Calculated properties

monoclinic Sc5Pb4 in C2/m, #12
functional: r²SCAN
cell volume per atom: 24 Å^3/atom

orthorhombic W3CrB4 in Imm2, #44, +0.75% uniaxial deformation along [100]
functional: PBEsol
cell volume per atom: 10 Å^3/atom

hexagonal SrSi4O9 in P-6c2, #188
functional: PBEsol
cell volume per atom: 12 Å^3/atom

tetragonal Tl2CdPbS4 in P42/mcm, #132
functional: r²SCAN
cell volume per atom: 25 Å^3/atom